Simulation summary

Calculations on GeSi$_{2}$ (space group Cm) (P = 2 GPa) with DFT-PBE yield an a of 14.50 angstrom, a unit-cell parameter b of 3.891 angstrom, a c of 9.303 angstrom, a ρ of 3.393 g/cm^3, a mean distance to the closest neighbouring atom of 2.371 angstrom and a minimum first-shell distance around Si of 2.345 angstrom. With PBE+U, we obtain for GdAu$_{4}$Ge$_{2}$ (space group P4$_{2}$/mmc) an a of 4.459 angstrom and a c of 28.06 angstrom. Calculations on Li3Mn2Si (space group Fd-3m) with DFT-PBE yield an a of 11.45 angstrom. With DFT-r2SCAN, we obtain for TiWO5 (space group Pmn21) (at 10 GPa) an a of 3.728 angstrom, a unit-cell parameter b of 3.801 angstrom, a c of 12.28 angstrom, a ρ of 5.949 g/cm^3, a mean distance to the closest neighbouring atom of 1.788 angstrom and a minimum first-shell distance around Ti of 1.696 angstrom. Calculations on V3Fe3Sn2 (space group P-6m2) (+3% uniaxial strain along [0001]) with DFT-PBE yield an a of 5.513 angstrom, a c of 4.538 angstrom, a ρ of 7.755 g/cm^3, a mean distance to the closest neighbouring atom of 2.552 angstrom, a minimum first-shell distance around Fe of 2.468 angstrom and a longest Fe–neighbour distance in the first coordination sphere of 3.045 angstrom. With DFT-PBEsol, we obtain for Pt$_{3}$Pd (space group Cmmm) (under uniaxial strain of +0.5% in the [100] direction) an a of 5.566 angstrom, a unit-cell parameter b of 7.785 angstrom, a c of 2.753 angstrom, a ρ of 19.26 g/cm^3, a mean distance to the closest neighbouring atom of 2.753 angstrom and a minimum first-shell distance around Pd of 2.753 angstrom. With DFT-PBE, we obtain for hafnium silicate (space group F$\bar{4}$3m) an a of 8.263 angstrom, a ρ of 3.185 g/cm^3 and a mean distance to the closest neighbouring atom of 1.685 angstrom. In the lab, HfSiO4 (hafnon, zircon type, I41/amd) shows a density of 6.976 g/cm³ (from X-ray cell). With DFT-PBEsol, we obtain for Ga$_{5}$AlAs$_{6}$ (space group Cm) (under uniaxial strain of -0.8% in the [001] direction) an a of 20.87 angstrom, a unit-cell parameter b of 4.039 angstrom, a c of 6.907 angstrom, a ρ of 4.980 g/cm^3, a mean distance to the closest neighbouring atom of 2.455 angstrom and a minimum first-shell distance around As of 2.452 angstrom.